Calculated properties

We ran HSE06 ΔSCF on r2SCAN geometries on a hydroxyl's O at an O vacancy holding two H (charge +2) in In-Ga-Zn oxide (amorphous, 2:1:2 metal atomic ratio) (remark: a learned potential made the glass; without the cell's charged background, about 0.2 eV higher per unit of positive charge; some sites aren't minima in HSE06; some sites include a lasting rearrangement of the glass) and found that its mean O 1s core-level binding-energy shift over 7 sites (relative to the O mean in the defect-free film) is 1.51 eV, its lowest O 1s core-level shift among 7 sites, relative to the mean O 1s binding energy of the defect-free film is 1.05 eV and its O 1s core-level binding energy shift relative to the O average in the defect-free film (maximum over 7 sites) is 1.93 eV.

When the reaction Si-H + H2S → Si-SH + H2 of one molecule with one Si-H bond in amorphous hydrogenated silicon carbide (a-SiC:H) containing 42 at.% hydrogen (Si40C44H60 model) (at the bond with the lowest transition state found) is calculated with rev-vdW-DF2 on r2SCAN+rVV10 geometries (remark: barely checked against measurements; the glass is a bond-switching model; probably about 0.2 eV too low, to judge by coupled cluster on molecules), the activation energy relative to the molecule's lowest-energy state next to the bond is 1.38 eV.

When the band of the antisymmetric deformation of CH3 bonded to Si (6 modes per cell) at the reacting site before the step O-SiMe3* + MoO2Cl2 → O-MoO2Cl* + SiMe3Cl (earlier: SiMe3(NMe2) binds at O-H and loses NMe2 as HNMe2) on α-cristobalite SiO2(101) with 4.9 single silanols per nm² (1.6 nm² cell) is calculated with r2SCAN+rVV10 (remark: such values missed their lab check in r2SCAN+rVV10), the intensity-weighted ⟨ν̃_harm⟩ is 1455 cm-1 and the harmonic wavenumber ν̃ of the deuterated analogue (D instead of H) is 1049 cm-1.

We ran HSE06 on r2SCAN geometries on an In atom (bonded to 5 O; 3.57 Å from the defect) at an O vacancy (charge 0; the missing O was bonded to 3 In and 1 Zn; nearest metals In at 1.2 Å, In at 2.2 Å, In at 2.4 Å, Zn at 2.6 Å and In at 3.6 Å) in amorphous In-Zn-O with In:Zn = 2:1 (remark: such values missed their lab check, which had only other elements; a learned potential made the glass; it may ionize in a larger cell) and found that its C_Q (e²qQ/h) of ¹¹⁵In is -140 MHz.

We ran r2SCAN on r2SCAN+rVV10 geometries on the adsorbed product of the step O-H* + O-Zr(NEtMe)3* → (O)2Zr(NEtMe)2* + HNEtMe (earlier: Zr(NEtMe)4 binds at O-H and loses NEtMe as HNEtMe) on hydroxylated h-La2O3(0001) with 10.0 OH nm⁻² (coverage 0.83 per nm²) (remark: one of several forms of this termination; the surface is metastable, as it has a lower form; the product may have lower forms) and found that its ΔE_vac relative to the adsorbate-free surface is 0.64 eV.

When the etch step *Al + *OH + HF(g) + H2O(g) → *Al-F + H2O(g) + H2O(g) (HF turning OH into H2O, with H2O as the proton's relay) on hydroxylated α-Al2O3(0001), with 15.3 bridging OH per nm² (1.37 nm² cell) is calculated with rev-vdW-DF2//r2SCAN+rVV10 (remark: not checked against measurements; a better way to the gas may need less; a surface atom is also pulled from its site), the total desorption energy of both gaseous products is 1.74 eV.

We ran rev-vdW-DF2 on the band of the C-H stretch of CH bonded to two C and Rh (the lower in wavenumber of 2 such; one mode per cell) at the reacting site after the step RuCp2 → Ru(C5H5)* + C5H5* on bare Rh(111) (1.0 nm² cell) (remark: such values missed their lab check in r2SCAN+rVV10; the product may have lower forms) and found that its harmonic vibrational frequency is 3025 cm-1.

We ran HSE06//r2SCAN+rVV10 on the reaction H2O(g) → O(surface) + H2(g) on diamond(111), with one H on each top C atom, after adsorbing 2.3 O per nm² (0.88 nm² cell) (remark: r2SCAN+rVV10 missed its lab check on metals) and found that its cumulative average reaction energy up to this coverage, starting from zero is 1.01 eV.